When the (010) face of orthorhombic yttrium niobate (space group Imm2) (6.6 Å slab) is calculated with r2SCAN, the surface energy is 0.76 J/m^2.
We ran RPBE on the (100) face of tetragonal HfVNiSi2 (space group I-4m2) (7.5 Å slab) (remark: doubtful: it includes the strain energy of another functional's geometry) and found that its surface energy is 1.76 J/m^2.